DFT results

1. dimer-reconstructed Si(100)-(2×1) surface with each dimer atom capped by one Cl, etch step Cl2(g) → Cl (held as an anion, near the surface but with no covalent bond to it) + Cl (on the site's own Si and its neighbour Si), with the surface's Si-Si (the named bond) parted (the first reaction of Cl2 near the Si-Si dimer bond of (*Ge)(*Si)(*SiCl)SiCl; Ge in place of one of the site's Si neighbours), surface unit cell of 1.18 nm²: HSE06-D3(BJ)//r2SCAN+rVV10 (remark: r2SCAN+rVV10 missed its lab check on barriers; another bond may react more easily) activation barrier (from the adsorbed state) 0.79 eV, transition-state energy (relative to the separated reactants) 0.59 eV, reverse barrier 0.62 eV, overall barrier (largest rise from any state to a later one) 0.79 eV
2. hydroxylated (101) surface of α-cristobalite SiO2, 4.9 OH nm⁻², all single silanols, reaction O-Hf(NEtMe)3* + H2O2 → O-Hf(NEtMe)2(OOH)* + HNEtMe (co-reactant's ligand exchange; following O-H* + Hf(NEtMe)4 → O-Hf(NEtMe)3* + HNEtMe; the grafted Hf is bonded to one O and one OH of the surface), surface cell area 1.63 nm²: r2SCAN+rVV10 (remark: this method missed its lab check on barriers; a barrierless path may exist) activation barrier (from the adsorbed state) 0.11 eV, transition-state energy (relative to the separated reactants) -0.69 eV, reverse barrier (from the adsorbed products) 0.66 eV, overall barrier (largest rise from any state to a later one, desorption included) 0.75 eV